DFT results

Li2CO3 (P3121, no. 152) by PBE0 -> net magnetic moment μ 0.0 μB/atom
NpAs (Fm-3m, no. 225) by PBE -> net magnetic moment μ 1.9 μB/atom
B4 MgO by r2SCAN -> net magnetic moment μ 0.0 μB/atom
MnI2 (I-42d) by r²SCAN+U+rVV10 -> net magnetic moment μ 0.0 μB/atom
CuNi3Sn2S8 (Imm2) by r2SCAN (remark: the magnetic order is undecided) -> net magnetic moment μ 0.1 μB/atom
CsPdTl (P4/nmm, no. 129) by r2SCAN -> net magnetic moment μ 0.0 μB/atom
MnFeBeB (Pmc21, no. 26) by r2SCAN -> net magnetic moment μ 1.0 μB/atom
La4CuO7 (C2/m, no. 12) by r2SCAN -> net magnetic moment μ 0.0 μB/atom
BaH2 (Pnma) by PBE -> net magnetic moment μ 0.0 μB/atom
Ca3La2Ge3 (P63/mcm, no. 193) by r2SCAN -> net magnetic moment μ 0.0 μB/atom
Cs2S (P42/mnm, no. 136) by PBE -> net magnetic moment μ 0.0 μB/atom
Li2ReN3 (Cmc21) by PBE -> net magnetic moment μ 0.0 μB/atom
Mn2CrF6 (P42/mnm, no. 136) by r²SCAN+U -> net magnetic moment μ 0.0 μB/atom
Mg(H5O2)F3·4H2O (P-1, no. 2) by r²SCAN+D3 -> net magnetic moment μ 0.0 μB/atom
TlF (P63/mmc) by r²SCAN+rVV10 -> net magnetic moment μ 0.0 μB/atom
AsTeCl (Amm2, no. 38) by r²SCAN+D4 -> net magnetic moment μ 0.0 μB/atom